Calculated properties

| formula | space group | functional | InAl4N2P3–GaAl4N2P3 mixing energy (R3m endmembers as reference) [meV atom⁻¹] |
|---|---|---|---|
| ordered In0.5Ga0.5Al4N2P3 | Cm | DFT (PBEsol) | -4.710 |